Calculated properties

[HISS] gallium(III) arsenide (GaAs), Zn_Ga-V_Ga associate, net spin 0 μB at charge -2 and 1 μB at charge -3 (remark: the same atoms are lower as another defect; the spin is unsure; a lower electronic state was found; the pair isn't bound at some charges; one vibration describes it poorly; such barriers missed their lab check, and real ones can be far lower): classical electron-capture energy barrier from the crossing of the configuration-coordinate curves, initial charge -2 = 0.01 eV
[r2SCAN ΔSCF on r2SCAN+rVV10 geometries] Si(100)-2×1 surface saturated with H–Si–Si–NH2 dimers, all oriented the same way within a row, C atom (in C5H2F6O2; bonded to O and 2 C, and to Si of the surface) of reacted hexafluoroacetylacetone (enol) (inserted into a surface Si-Si bond), coverage 0.85 per nm² (remark: not checked against measurements; other products may be lower): C 1s binding energy shift relative to C bonded to O and 2 C in gas-phase Hhfac (heavy-atom neighbors at 1.23, 1.43 and 1.54 Å) = -3.42 eV, initial-state part of the C 1s shift (relative to C bonded to O and 2 C in gaseous Hhfac, 1.23, 1.43 and 1.54 Å from its heavy neighbours) = -1.28 eV, final-state (screening) part of the C 1s shift (relative to C bonded to O and 2 C in gaseous Hhfac, 1.23, 1.43 and 1.54 Å from its heavy neighbours) = -2.14 eV
[r²SCAN] aluminum nitride (AlN) (P6_3mc), cleavage along a (10-10) plane doped with Ge at Al sites, wurtzite structure, 1.62 Ge per nm² or 1 per 4 primitive cells of the plane, neutral cell, cut between atomic planes 1.79 Å apart, with Al and N outermost on both sides: largest magnetic moment on any atom after rigid separation by 0.25 Å = 0.24 μB, largest magnetic moment on any atom after rigid separation by 0.45 Å = 0.26 μB, largest magnetic moment on any atom after rigid separation by 0.65 Å = 0.27 μB, largest magnetic moment on any atom after rigid separation by 0.9 Å = 0.28 μB, largest magnetic moment on any atom after rigid separation by 1.4 Å = 0.28 μB, largest magnetic moment on any atom after rigid separation by 2.2 Å = 0.27 μB
[r2SCAN on r2SCAN+rVV10 geometries] freestanding (0001)-oriented film of wurtzite GaN (P63mc, 6 cation layers thick), 2×2 cell, with 2 × (F⁻ added on the positive face and H⁺ added on the negative face) per 35 Å² cell (remark: not checked against measurements; unsure, as the film's gap is nearly or fully closed in r2SCAN+rVV10; includes the effect of the field from its faces' net charge): slab energy in excess of the bulk crystal and free HF at 0 K, divided by the total area of both surfaces = 0.945 J m-2, energy with respect to bulk wurtzite (P63mc) and gas-phase HF at 0 K = 172.6 meV per cation, formation energy per pair of surface charges from the clean film and HF (negative when energetically favoured) = -5.157 eV
[harmonic transition-state theory on r2SCAN+rVV10//rev-vdW-DF2] CO dissociation to C* + O* on Si-terminated TaSi2(10-12) at 15.7 nm⁻² Si precoverage, 1.53 nm² cell (remark: the same calculation in rev-vdW-DF2 missed its lab check on clean surfaces' barriers; the layer has a lower arrangement that the search missed; the saddle has no imaginary mode on a rigid slab; the surface itself rearranges; the layer is metastable): log₁₀ of the surface reaction probability per collision from the gas phase at 300 °C = -0.7
[transition-state theory with Eckart tunneling on PBE0-D3(BJ)//ωB97X-D3(BJ)] gas-phase protolysis Rh(EtCp)(chd) + CH3OH → Rh(CH3O)(chd) + EtCpH, EtCpH: 1-ethylcyclopentadiene, chd: 1,3-cyclohexadiene (remark: the same calculation in ωB97M-V missed its lab check on rates): log10 k at 100 °C (high-pressure limit, k in cm³ molecule⁻¹ s⁻¹) = -32.6, log10 k at 200 °C (high-pressure limit, k in cm³ molecule⁻¹ s⁻¹) = -28.7, log10 k at 300 °C (high-pressure limit, k in cm³ molecule⁻¹ s⁻¹) = -26.2, log10 k at 400 °C (high-pressure limit, k in cm³ molecule⁻¹ s⁻¹) = -24.4
[PBE0-D3(BJ)/SMD//B3LYP-D4 with 12 explicit outer waters] reaction [V(H2O)6]³⁺ + C2H4NO2⁻ ⇌ [V(C2H5NO2)(OH)(H2O)4]²⁺ + H2O in aqueous solution, ligand, in any protonation state: glycinate (remark: the same calculation in ωB97M-V/SMD missed its lab check; the method's mean absolute error on like measurements is 3.3 log units): decadic logarithm of the complexation constant at 25 °C = 9.2
[HISS] germanium (Ge), Si_Ge-H_i associate, net spin 0 μB at charge +1 and 1 μB at charge 0 (remark: one charge is never the lowest (negative U); such barriers missed their lab check, and real ones can be far lower): electron capture barrier from Marcus theory (initial charge state +1) = 0.05 eV, Marcus hole-capture barrier, q = 0 = 2.07 eV
[r2SCAN+rVV10 + harmonic transition-state theory on rescaled r2SCAN geometries and vibrations] titanium disilicide (TiSi2) (Cmcm), diffusion of interstitial He, in the fastest direction, along [001] (remark: not checked against measurements; the barrier within one plane is at rougher settings; most of the impurity would be trapped at vacancies, so a measured diffusivity would be lower; reaching this path from the most stable site may cost more): log₁₀[D(100 °C)/(m² s⁻¹)] = -17.1, log₁₀[D(400 °C)/(m² s⁻¹)] = -12.2, log₁₀[D(800 °C)/(m² s⁻¹)] = -9.9, apparent activation energy of the diffusion coefficient at 400 °C = 0.82 eV, base-10 logarithm of the Arrhenius prefactor for diffusion in m²/s at 400 °C = -6.1
[r²SCAN] amorphous In-Ga-Zn oxide (In:Ga:Zn = 2:3:1), O atom (bonded to 1 In and 3 Ga; 2.93 Å from the defect) at interstitial H (charge -1; as H on metal; nearest metals Ga at 1.7 Å, In at 2.2 Å, Ga at 2.8 Å, Zn at 2.9 Å and In at 3.0 Å) (remark: such values missed their lab check; a learned potential made the glass; usually not the lowest form at this charge; includes a lasting rearrangement of the glass): ¹⁷O quadrupolar coupling constant C_Q = -2.65 MHz, quadrupolar asymmetry = 0.23
[HSE06 ΔSCF on r2SCAN+rVV10 geometries] hydroxylated α-Al2O3(0001) termination with 15.3 μ-OH/nm², Br atom (in Br5Ta; bonded to Ta; accepting 2 H bonds from O; one of 5 alike) of reacted TaBr5 (turned into Br5HOTa (with OH from the slab, with no bond to the surface)), coverage 0.73 per nm² (remark: not checked against measurements; other products may be lower): Br 3d5/2 core-level shift vs. the mean of the 5 Br atoms bonded to Ta in gas-phase TaBr5 = -2.93 eV
[PBEsol on HSE06 geometries] zinc-blende Si0.5Ge0.5, Pt_Si center, an ordered alloy, charge +1, spin 1/2, about C3v symmetry, nucleus: Ge with 4 Si at 2.40 to 2.41 Å, 6.12 Å from the atom with the most spin, mean of 3 alike (remark: sensitive to the k-mesh; the isotropic part lacks core polarization): isotropic ⁷³Ge hyperfine constant = -5.53 MHz, b(⁷³Ge) (hyperfine tensor with A∥ = a + 2b) = -0.85 MHz